Relaxed structures from a DFT study of Sc on Si's site next to a vacancy of C in SiC (P63mc)

They can include metastable forms and reference structures, such as a clean host or a free molecule. Learned potentials proposed many of the starting structures, and made any amorphous part.

A periodic cell (C199ScSi199, net moment 1 μB), relaxed in DD-r2SCAN (15.1% exact exchange):
399
Lattice="15.3472 0 0 -7.6736 13.291 0 0 0 20.0951" pbc="T T T"
Si 0 0 -0.002
Si 12.276 0.001 -0.002
Si -1.537 2.659 -0.001
Si 1.535 2.658 -0.002
Si 4.605 2.658 -0.002
Si 7.674 2.658 -0.001
Si 10.741 2.659 -0.001
Si -3.071 5.317 -0.001
Si -0.001 5.317 -0.002
Si 6.14 5.317 -0.001
Si 9.208 5.317 -0.001
Si -4.604 7.974 -0.001
Si 1.535 7.975 -0.001
Si 4.604 7.975 -0.001
Si 7.674 7.974 -0.001
Si -6.138 10.633 -0.002
Si 3.069 10.633 -0.001
C 0.001 -0.001 1.883
C 3.072 -0.001 1.882
C 6.142 -0.001 1.881
C 9.21 0 1.882
C 12.277 0 1.882
C -1.536 2.659 1.882
C 1.536 2.658 1.883
C 4.605 2.658 1.883
C 7.675 2.658 1.883
C 10.743 2.658 1.884
C -3.07 5.317 1.884
C 0 5.317 1.882
C 3.07 5.317 1.881
C 6.14 5.316 1.883
C 9.209 5.316 1.884
C -4.603 7.974 1.883
C -1.533 7.973 1.882
C 1.536 7.974 1.883
C 4.605 7.974 1.884
C 7.674 7.974 1.882
C -6.138 10.632 1.883
C -3.067 10.631 1.881
C 0.003 10.631 1.88
C 3.071 10.632 1.883
C 6.139 10.632 1.881
Si -0.001 1.773 2.504
Si 3.071 1.77 2.508
Si 6.141 1.771 2.509
Si 9.208 1.771 2.511
Si 12.277 1.772 2.51
Si -1.535 4.431 2.51
Si 1.536 4.433 2.506
Si 4.605 4.431 2.508
Si 7.674 4.43 2.511
Si 10.743 4.431 2.512
Si -3.069 7.089 2.511
Si 0.001 7.088 2.51
Si 3.071 7.088 2.512
Si 6.14 7.088 2.511
Si 9.209 7.088 2.511
Si -4.602 9.745 2.509
Si -1.531 9.745 2.507
Si 1.537 9.746 2.511
Si 4.605 9.746 2.512
Si 7.673 9.745 2.508
Si -6.136 12.404 2.508
Si -3.066 12.403 2.506
Si 0.004 12.403 2.507
Si 3.07 12.404 2.51
Si 6.138 12.403 2.506
C -0.003 1.774 4.394
C 3.071 1.769 4.402
C 6.141 1.77 4.398
C 9.209 1.771 4.402
C 12.277 1.772 4.401
C -1.535 4.431 4.401
C 1.536 4.434 4.395
C 4.605 4.432 4.396
C 7.674 4.429 4.402
C 10.743 4.43 4.402
C -3.068 7.089 4.402
C 0.003 7.087 4.401
C 3.072 7.086 4.404
C 6.14 7.088 4.401
C 9.21 7.088 4.402
C -4.601 9.746 4.398
C -1.527 9.742 4.395
C 1.54 9.744 4.401
C 4.608 9.745 4.404
C 7.673 9.745 4.396
C -6.135 12.405 4.402
C -3.061 12.4 4.395
C 0.008 12.401 4.395
C 3.072 12.403 4.401
C 6.137 12.402 4.395
Si 12.278 -0.001 5.019
Si 15.343 0 4.999
Si 1.533 2.662 4.999
Si 4.608 2.661 5.014
Si 7.674 2.657 5.023
Si 10.742 2.658 5.022
Si 13.809 2.66 5.017
Si -3.07 5.318 5.022
Si 0.001 5.317 5.019
Si 3.072 5.314 5.022
Si 6.14 5.316 5.021
Si 9.208 5.317 5.023
Si -4.603 7.975 5.024
Si -1.531 7.973 5.021
Si 1.538 7.972 5.023
Si 4.607 7.973 5.024
Si 7.675 7.974 5.021
Si -3.06 10.626 5.014
Si 0.006 10.63 5.02
Si 3.073 10.631 5.023
Si 6.142 10.632 5.022
Si 9.208 10.628 5.014
Si -4.592 13.284 5.018
Si -1.524 13.286 5.014
Si 1.538 13.289 5.021
C 12.28 0.001 6.905
C 15.332 0.001 6.886
C 1.526 2.671 6.886
C 4.606 2.666 6.89
C 7.673 2.656 6.908
C 10.742 2.658 6.907
C 13.808 2.661 6.904
C -3.07 5.318 6.907
C 0.001 5.314 6.905
C 3.07 5.308 6.911
C 6.14 5.317 6.905
C 9.208 5.317 6.908
C -4.603 7.976 6.908
C -1.528 7.969 6.904
C 1.54 7.97 6.908
C 4.608 7.973 6.91
C 7.673 7.974 6.905
C -3.05 10.62 6.888
C 0.009 10.628 6.904
C 3.076 10.631 6.908
C 6.146 10.637 6.911
C 9.203 10.628 6.89
C -4.575 13.274 6.922
C -1.514 13.281 6.888
C 1.543 13.288 6.904
Si 1.53 0.889 7.42
Si 4.658 0.902 7.529
Si 7.683 0.882 7.539
Si 10.744 0.886 7.535
Si 13.807 0.892 7.526
Si -0.008 3.546 7.526
Si 3.069 3.529 7.528
Si 6.14 3.548 7.537
Si 9.206 3.545 7.537
Si 12.271 3.548 7.535
Si -1.534 6.201 7.535
Si 1.536 6.198 7.535
Si 4.605 6.198 7.535
Si 7.672 6.203 7.536
Si 10.741 6.205 7.537
Si -3.061 8.855 7.539
Si 0.005 8.857 7.536
Si 3.073 8.859 7.536
Si 6.144 8.862 7.535
Si 9.206 8.858 7.537
Si -4.591 11.464 7.529
Si -1.527 11.514 7.532
Si 1.54 11.517 7.536
Si 4.609 11.52 7.535
Si 7.686 11.527 7.528
C 7.703 0.881 9.426
C 10.752 0.889 9.426
C 13.802 0.91 9.42
C 4.744 0.957 9.363
C -0.026 3.542 9.42
C 3.039 3.474 9.426
C 9.205 3.547 9.426
C 6.146 3.568 9.427
C 12.264 3.552 9.426
C -1.533 6.193 9.426
C 1.534 6.191 9.427
C 4.596 6.189 9.427
C 7.67 6.205 9.426
C 10.739 6.204 9.426
C -3.051 8.838 9.426
C 9.191 8.843 9.427
C 0.007 8.854 9.425
C 3.072 8.859 9.426
C 6.146 8.874 9.427
C -4.595 11.362 9.363
C -1.525 11.513 9.419
C 1.544 11.516 9.425
C 4.613 11.525 9.427
C 7.719 11.58 9.426
Sc 2.842 0.132 9.807
Si 6.148 0.002 10.038
Si 4.634 2.647 10.047
Si 7.673 2.655 10.045
Si 10.735 2.661 10.049
Si 9.205 5.318 10.047
Si 12.271 5.322 10.049
Si -4.602 7.977 10.045
Si -1.528 7.967 10.048
Si 1.538 7.972 10.048
Si -6.114 10.613 10.047
Si -3.066 10.624 10.038
Si 0.003 10.631 10.044
Si 3.074 10.632 10.048
Si 1.545 13.289 10.048
Si 12.271 0.001 10.054
Si 15.29 0.06 10.109
Si 1.454 2.677 10.109
Si 13.784 2.675 10.056
Si -0.005 5.322 10.054
Si 3.055 5.297 10.056
Si 6.143 5.32 10.052
Si 4.602 7.976 10.05
Si 7.672 7.969 10.052
Si 6.148 10.655 10.056
C 6.136 0.001 11.926
C 9.208 -0.001 11.933
C 12.275 0.003 11.935
C 4.6 2.658 11.934
C 7.67 2.659 11.93
C 10.738 2.66 11.932
C 13.804 2.663 11.938
C -0.004 5.318 11.935
C 3.065 5.31 11.935
C 6.136 5.319 11.935
C 9.205 5.318 11.931
C 12.274 5.32 11.932
C -4.606 7.978 11.931
C -1.534 7.975 11.933
C 1.535 7.973 11.932
C 4.604 7.974 11.932
C 7.67 7.976 11.935
C -6.141 10.636 11.934
C -3.071 10.635 11.926
C 0.001 10.632 11.929
C 3.071 10.633 11.932
C 6.142 10.639 11.935
C 3.047 0.013 12.004
C 15.334 0.011 11.968
C 1.518 2.664 11.968
Si -3.096 12.421 12.541
Si -0.015 1.781 12.593
Si 3.069 1.755 12.576
Si 6.134 1.768 12.558
Si 9.202 1.772 12.56
Si 12.269 1.776 12.566
Si -1.542 4.437 12.566
Si 1.529 4.442 12.577
Si 4.605 4.425 12.563
Si 7.671 4.43 12.56
Si 10.738 4.433 12.561
Si -3.072 7.094 12.56
Si -0.003 7.093 12.563
Si 3.069 7.088 12.561
Si 6.139 7.088 12.564
Si 9.207 7.091 12.56
Si 1.533 9.748 12.559
Si 4.604 9.747 12.561
Si 7.679 9.749 12.563
Si -4.603 9.753 12.558
Si -1.54 9.753 12.556
Si -6.124 12.414 12.576
Si -0.008 12.407 12.556
Si 3.064 12.405 12.563
Si 6.126 12.404 12.577
C -1.536 9.748 14.448
C 1.534 9.747 14.449
C -0.002 12.405 14.448
C -0.006 1.776 14.471
C 3.065 1.787 14.469
C 6.135 1.773 14.451
C 9.205 1.773 14.45
C 12.274 1.774 14.454
C -1.538 4.433 14.454
C 1.531 4.437 14.461
C 4.603 4.433 14.453
C 7.672 4.431 14.45
C 10.74 4.432 14.451
C -3.072 7.091 14.45
C -0.002 7.09 14.452
C 3.069 7.089 14.45
C 6.138 7.089 14.453
C 9.207 7.09 14.45
C -4.606 9.75 14.451
C 4.603 9.747 14.45
C 7.671 9.747 14.453
C -6.154 12.401 14.469
C -3.067 12.404 14.45
C 3.067 12.406 14.452
C 6.131 12.405 14.461
Si 3.068 0.001 15.064
Si 9.204 0 15.07
Si 12.272 0.001 15.077
Si 1.535 2.663 15.083
Si 4.602 2.661 15.077
Si 7.669 2.658 15.07
Si 10.738 2.66 15.072
Si 13.806 2.662 15.081
Si -0.004 5.321 15.077
Si 3.07 5.319 15.075
Si 6.138 5.317 15.072
Si 9.205 5.318 15.071
Si 12.274 5.32 15.072
Si -4.606 7.979 15.07
Si -1.537 7.979 15.07
Si 1.534 7.976 15.071
Si 4.604 7.975 15.072
Si 7.672 7.975 15.072
Si -3.07 10.639 15.068
Si -0.003 10.634 15.068
Si 3.068 10.633 15.071
Si 6.137 10.631 15.075
Si 9.205 10.634 15.077
Si -1.54 13.289 15.068
Si 7.669 13.289 15.083
C 3.068 0.001 16.955
C 6.138 0.001 16.955
C 9.207 0.001 16.955
C 12.275 0.002 16.959
C 15.343 0.002 16.964
C 1.531 2.661 16.964
C 4.605 2.66 16.96
C 7.672 2.659 16.955
C 10.74 2.66 16.956
C 13.808 2.661 16.962
C -0.003 5.318 16.959
C 3.069 5.318 16.958
C 6.138 5.317 16.956
C 9.207 5.317 16.955
C 12.275 5.318 16.956
C -4.606 7.975 16.955
C -1.536 7.976 16.955
C 1.534 7.975 16.955
C 4.603 7.975 16.956
C 7.673 7.975 16.956
C -3.071 10.633 16.955
C -0.001 10.633 16.954
C 3.069 10.633 16.955
C 6.138 10.633 16.958
C 9.207 10.631 16.96
Si 1.535 0.886 17.585
Si 4.603 0.886 17.582
Si 7.671 0.887 17.582
Si 10.74 0.887 17.584
Si 13.81 0.888 17.588
Si -0.003 3.546 17.588
Si 3.069 3.545 17.586
Si 6.138 3.545 17.585
Si 9.206 3.545 17.583
Si 12.274 3.547 17.586
Si -1.537 6.205 17.584
Si 1.534 6.204 17.584
Si 4.604 6.203 17.584
Si 7.673 6.203 17.584
Si 10.741 6.204 17.583
Si -3.071 8.862 17.582
Si -0.001 8.862 17.582
Si 3.069 8.861 17.583
Si 6.138 8.86 17.584
Si 9.208 8.861 17.585
Si -4.605 11.52 17.582
Si -1.536 11.52 17.581
Si 1.533 11.52 17.582
Si 4.603 11.519 17.584
Si 7.673 11.519 17.586
C 1.535 0.886 19.476
C 4.604 0.886 19.474
C 7.674 0.887 19.473
C 10.742 0.887 19.474
C 13.811 0.887 19.477
C -0.001 3.545 19.477
C 3.07 3.545 19.476
C 6.139 3.545 19.475
C 9.208 3.545 19.474
C 12.276 3.546 19.475
C -1.536 6.203 19.474
C 1.534 6.203 19.474
C 4.605 6.203 19.474
C 7.674 6.203 19.474
C 10.742 6.203 19.474
C -3.07 8.86 19.473
C 0 8.86 19.472
C 3.069 8.861 19.474
C 6.139 8.86 19.474
C 9.208 8.86 19.475
C -4.604 11.519 19.474
C -1.534 11.519 19.472
C 1.535 11.519 19.472
C 4.604 11.519 19.474
C 7.673 11.518 19.476
Si 3.07 0 20.092
Si 6.14 0 20.092
Si 9.208 0 20.093
Si 3.07 5.317 20.093
Si -1.535 7.975 20.093
Si -3.069 10.632 20.092
Si 0.001 10.632 20.092
Si 6.138 10.632 20.093

A periodic cell (C199ScSi199, charge -1), relaxed in DD-r2SCAN (15.1% exact exchange):
399
Lattice="15.3472 0 0 -7.6736 13.291 0 0 0 20.0951" pbc="T T T"
Si 0 0.002 -0.002
Si 6.139 0.002 -0.002
Si 9.209 0.001 0
Si 12.277 0.001 0
Si -1.535 2.659 -0.001
Si 7.673 2.659 -0.001
Si 10.743 2.658 0
Si -3.07 5.315 0.001
Si 9.208 5.315 0.001
Si -1.535 7.973 -0.001
Si 1.534 7.976 0
Si 4.604 7.976 0
Si 7.673 7.973 -0.001
Si 10.743 7.972 0.001
Si -6.139 10.634 -0.001
Si -3.07 10.634 -0.001
Si 0.001 10.634 -0.001
Si 3.069 10.634 0.001
Si 6.138 10.634 -0.001
C -0.001 0.003 1.88
C 3.069 0.006 1.877
C 6.139 0.003 1.88
C 9.209 0.003 1.883
C 12.277 0.003 1.883
C -1.536 2.661 1.882
C 1.532 2.665 1.875
C 4.606 2.665 1.875
C 7.674 2.661 1.882
C 10.743 2.66 1.884
C -3.07 5.317 1.884
C -0.002 5.321 1.881
C 3.069 5.323 1.878
C 6.14 5.321 1.881
C 9.208 5.317 1.884
C -4.604 7.974 1.882
C -1.535 7.975 1.881
C 1.534 7.979 1.884
C 4.604 7.979 1.884
C 7.673 7.975 1.881
C -6.14 10.635 1.88
C -3.069 10.635 1.88
C 0.001 10.635 1.88
C 3.069 10.635 1.885
C 6.137 10.635 1.88
Si 0 1.776 2.509
Si 3.069 1.782 2.501
Si 6.138 1.776 2.509
Si 9.207 1.775 2.513
Si 12.278 1.775 2.513
Si -1.534 4.433 2.513
Si 1.534 4.437 2.507
Si 4.604 4.437 2.507
Si 7.673 4.433 2.513
Si 10.743 4.432 2.514
Si -3.069 7.09 2.512
Si -0.001 7.092 2.512
Si 3.069 7.094 2.512
Si 6.139 7.092 2.512
Si 9.208 7.09 2.512
Si -4.604 9.748 2.506
Si -1.533 9.749 2.507
Si 7.671 9.749 2.507
Si 1.534 9.751 2.515
Si 4.605 9.751 2.515
Si -6.138 12.41 2.508
Si -3.071 12.41 2.508
Si 0 12.407 2.51
Si 3.069 12.408 2.513
Si 6.138 12.407 2.51
C 0.001 1.778 4.395
C 3.069 1.794 4.378
C 6.137 1.778 4.395
C 9.207 1.776 4.402
C 12.278 1.776 4.402
C -1.534 4.434 4.402
C 1.534 4.446 4.392
C 4.605 4.446 4.392
C 7.673 4.434 4.402
C 10.743 4.433 4.403
C -3.069 7.091 4.401
C -0.001 7.096 4.401
C 3.069 7.1 4.401
C 6.139 7.096 4.401
C 9.208 7.091 4.401
C -4.604 9.746 4.388
C -1.531 9.749 4.389
C 7.669 9.749 4.389
C 1.533 9.755 4.406
C 4.605 9.755 4.406
C -6.137 12.412 4.393
C -3.072 12.412 4.393
C 0.001 12.408 4.395
C 3.069 12.41 4.402
C 6.137 12.408 4.395
Si 0 0.002 5.015
Si 3.069 0.024 5.015
Si 6.138 0.002 5.015
Si 9.207 0.003 5.023
Si 12.279 0.003 5.023
Si -1.532 2.661 5.025
Si 1.536 2.674 5.01
Si 4.602 2.674 5.01
Si 7.67 2.661 5.025
Si 10.743 2.66 5.025
Si -3.069 5.319 5.024
Si 0 5.325 5.023
Si 3.069 5.327 5.02
Si 6.139 5.325 5.023
Si 9.207 5.319 5.024
Si -4.604 7.978 5.02
Si -1.536 7.982 5.022
Si 1.533 7.983 5.025
Si 4.605 7.983 5.025
Si 7.675 7.982 5.022
Si -6.138 10.635 5.006
Si -3.071 10.635 5.006
Si -0.006 10.64 5.026
Si 3.069 10.64 5.028
Si 6.145 10.64 5.026
C 6.142 -0.001 6.887
C 9.208 0.002 6.906
C 12.278 0.002 6.906
C 15.343 -0.001 6.887
C 3.069 0.063 6.876
C -1.532 2.66 6.908
C 1.532 2.691 6.882
C 4.607 2.691 6.882
C 7.671 2.66 6.908
C 10.743 2.659 6.908
C -3.069 5.318 6.908
C -0.004 5.33 6.905
C 3.069 5.333 6.903
C 6.142 5.33 6.905
C 9.208 5.318 6.908
C -4.604 7.974 6.904
C -1.54 7.982 6.907
C 1.531 7.987 6.909
C 4.607 7.987 6.909
C 7.678 7.982 6.907
C -3.065 10.623 6.866
C -0.013 10.643 6.916
C 3.069 10.642 6.913
C 6.152 10.643 6.916
C 9.204 10.623 6.866
Si 1.505 0.927 7.517
Si 4.634 0.927 7.517
Si 7.669 0.883 7.537
Si 10.743 0.884 7.537
Si 13.816 0.883 7.537
Si 9.206 3.543 7.537
Si 12.28 3.543 7.537
Si 0 3.558 7.537
Si 3.069 3.557 7.528
Si 6.138 3.558 7.537
Si -1.538 6.211 7.536
Si 1.532 6.213 7.535
Si 4.606 6.213 7.535
Si 7.676 6.211 7.536
Si 10.743 6.202 7.535
Si -3.077 8.873 7.529
Si -0.009 8.871 7.537
Si 3.069 8.869 7.537
Si 6.147 8.871 7.537
Si 9.215 8.873 7.529
Si -4.605 11.544 7.482
Si -1.573 11.524 7.534
Si 1.525 11.524 7.538
Si 4.613 11.524 7.538
Si 7.711 11.524 7.534
C 7.693 0.877 9.428
C 10.743 0.879 9.427
C 13.792 0.877 9.428
C 1.402 0.977 9.35
C 4.737 0.977 9.35
C 9.207 3.539 9.426
C 12.278 3.539 9.426
C -0.01 3.575 9.425
C 3.069 3.56 9.415
C 6.148 3.575 9.425
C -1.544 6.213 9.427
C 1.531 6.216 9.425
C 4.607 6.216 9.425
C 7.683 6.213 9.427
C 10.743 6.184 9.427
C -3.093 8.846 9.425
C 9.232 8.846 9.425
C -0.016 8.868 9.429
C 3.069 8.866 9.427
C 6.154 8.868 9.429
C -1.652 11.525 9.436
C 1.51 11.517 9.43
C 4.629 11.517 9.43
C 7.791 11.525 9.436
Sc -4.604 12.991 9.747
Si 0.01 0.027 10.042
Si 6.128 0.027 10.042
Si -1.528 2.656 10.042
Si 1.531 2.66 10.03
Si 4.608 2.66 10.03
Si 7.666 2.656 10.042
Si 10.743 2.653 10.046
Si -0.006 5.328 10.046
Si 3.069 5.322 10.041
Si 6.144 5.328 10.046
Si 9.206 5.308 10.048
Si 12.28 5.308 10.048
Si 1.529 7.983 10.048
Si 4.609 7.983 10.048
Si 3.069 10.633 10.049
Si 9.209 0 10.05
Si 12.276 0 10.05
Si 10.743 7.943 10.054
Si -1.544 7.979 10.054
Si 7.682 7.979 10.054
Si -6.017 10.564 10.141
Si -3.191 10.564 10.141
Si -0.052 10.634 10.057
Si 6.19 10.635 10.057
C -1.532 2.652 11.93
C 1.537 2.65 11.922
C 4.601 2.65 11.922
C 7.67 2.652 11.93
C 10.743 2.652 11.931
C 0.002 5.314 11.932
C 3.069 5.316 11.927
C 6.137 5.314 11.932
C 9.207 5.308 11.933
C 12.279 5.308 11.933
C -1.535 7.968 11.939
C 1.533 7.975 11.932
C 4.605 7.975 11.932
C 7.673 7.968 11.939
C 10.743 7.961 11.943
C -0.01 10.63 11.938
C 3.069 10.633 11.932
C 6.149 10.63 11.938
C -7.668 13.284 11.935
C -1.541 13.284 11.935
C 1.534 13.286 11.935
C 4.605 13.286 11.935
C -3.062 10.598 12.002
C 9.201 10.598 12.002
C -4.604 13.248 11.996
Si 3.069 1.723 12.528
Si 0.009 1.764 12.554
Si 6.129 1.764 12.554
Si 9.205 1.768 12.558
Si 12.281 1.768 12.558
Si -1.531 4.422 12.557
Si 1.538 4.417 12.552
Si 4.6 4.417 12.552
Si 7.669 4.422 12.557
Si 10.743 4.423 12.559
Si -3.068 7.078 12.567
Si 0.001 7.082 12.561
Si 3.069 7.085 12.556
Si 6.137 7.082 12.561
Si 9.207 7.078 12.567
Si -4.604 9.727 12.611
Si -1.529 9.733 12.587
Si 1.532 9.747 12.558
Si 4.606 9.747 12.558
Si 7.668 9.733 12.587
Si -6.119 12.399 12.575
Si -3.089 12.399 12.575
Si -0.009 12.406 12.562
Si 3.069 12.404 12.562
Si 6.148 12.406 12.562
C 0.001 1.766 14.45
C 3.069 1.769 14.445
C 6.137 1.766 14.45
C -1.534 4.425 14.45
C 1.535 4.425 14.446
C 4.603 4.425 14.446
C 7.672 4.425 14.45
C 3.069 7.086 14.448
C 9.207 1.769 14.45
C 12.278 1.769 14.45
C 10.743 4.425 14.451
C -3.068 7.082 14.458
C 0.002 7.083 14.452
C 6.137 7.083 14.452
C 9.207 7.082 14.458
C -4.604 9.733 14.487
C -1.525 9.734 14.473
C 1.535 9.745 14.45
C 4.603 9.745 14.45
C 7.664 9.734 14.473
C -6.15 12.39 14.474
C -3.058 12.39 14.474
C 0.001 12.4 14.454
C 3.069 12.402 14.453
C 6.137 12.4 14.454
Si -1.531 2.652 15.068
Si 1.541 2.65 15.064
Si 4.598 2.65 15.064
Si 7.669 2.652 15.068
Si 10.743 2.653 15.069
Si 0.003 5.31 15.068
Si 3.069 5.311 15.065
Si 6.135 5.31 15.068
Si 9.206 5.309 15.072
Si 12.279 5.309 15.072
Si -1.531 7.966 15.08
Si 1.535 7.972 15.069
Si 4.603 7.972 15.069
Si 7.67 7.966 15.08
Si 10.743 7.964 15.086
Si -3.063 10.626 15.086
Si 0.003 10.63 15.078
Si 3.069 10.631 15.07
Si 6.135 10.63 15.078
Si 9.202 10.626 15.086
Si -4.604 13.284 15.062
Si -1.536 13.285 15.076
Si 1.533 13.288 15.071
Si 4.605 13.288 15.071
Si 7.674 13.285 15.075
C 6.141 -0.001 16.961
C 15.344 -0.001 16.961
C 1.534 2.656 16.953
C 4.604 2.656 16.953
C 7.673 2.655 16.954
C 10.743 2.655 16.955
C 13.812 2.655 16.954
C 0 5.313 16.954
C 3.069 5.315 16.952
C 6.138 5.313 16.954
C 9.208 5.311 16.957
C 12.278 5.311 16.957
C -1.534 7.968 16.962
C 1.535 7.973 16.955
C 4.603 7.973 16.955
C 7.673 7.968 16.962
C 10.743 7.966 16.967
C -3.068 10.627 16.968
C 0.002 10.631 16.961
C 3.069 10.631 16.956
C 6.136 10.631 16.961
C 9.206 10.627 16.968
C -4.604 13.288 16.956
C 1.535 13.29 16.956
C 4.603 13.29 16.956
Si 1.536 0.884 17.581
Si 4.603 0.884 17.581
Si 7.673 0.885 17.585
Si 10.743 0.884 17.583
Si 13.812 0.885 17.585
Si 0.001 3.541 17.58
Si 3.069 3.541 17.579
Si 6.138 3.541 17.58
Si 9.207 3.54 17.583
Si 12.278 3.54 17.583
Si -1.534 6.197 17.585
Si 1.535 6.2 17.581
Si 4.604 6.2 17.581
Si 7.673 6.197 17.585
Si 10.743 6.196 17.587
Si -3.069 8.856 17.59
Si 0 8.858 17.585
Si 3.069 8.859 17.583
Si 6.138 8.858 17.585
Si 9.208 8.856 17.59
Si -4.604 11.518 17.586
Si -1.534 11.518 17.588
Si 1.536 11.518 17.585
Si 4.603 11.518 17.585
Si 7.673 11.518 17.588
C 1.534 0.887 19.472
C 4.604 0.887 19.472
C 7.675 0.887 19.474
C 10.743 0.887 19.474
C 13.811 0.887 19.474
C -0.002 3.545 19.47
C 3.069 3.546 19.47
C 6.14 3.545 19.47
C 9.209 3.543 19.473
C 12.277 3.543 19.473
C -1.536 6.201 19.474
C 1.534 6.204 19.472
C 4.604 6.204 19.472
C 7.674 6.201 19.474
C 10.743 6.199 19.476
C -3.07 8.859 19.478
C 0 8.86 19.474
C 3.069 8.861 19.474
C 6.138 8.86 19.474
C 9.208 8.859 19.478
C -4.604 11.519 19.475
C -1.534 11.519 19.476
C 1.536 11.52 19.475
C 4.602 11.52 19.475
C 7.672 11.519 19.476
Si 3.069 0.002 20.092
Si 1.534 2.66 20.089
Si 4.605 2.66 20.089
Si -0.001 5.317 20.093
Si 3.069 5.318 20.091
Si 6.139 5.317 20.093
